Q: What does PBEsol give for N on the O site (N_{O}) (site 2 of 4) in monoclinic RbTaO₃ (4.17% N)?
A: The calculated widest band gap in the vicinity of the Fermi level is 2.341 eV and the calculated energy separation between the highest filled and lowest empty states is 0.664 eV.

Task: estimate the HSE06 result for a neutral O-site vacancy (V_{O}) in BaScO₂I (space group Cmcm) (30-atom cell).
Answer: calculated widest band gap in the vicinity of the Fermi level 3.140 eV and calculated energy separation between the highest filled and lowest empty states 0.850 eV